Simulation summary

With r²SCAN, we obtain for Ba<sub>2</sub>AcBiO<sub>6</sub> [No. 87] a mean electron mass of 0.50 m_e.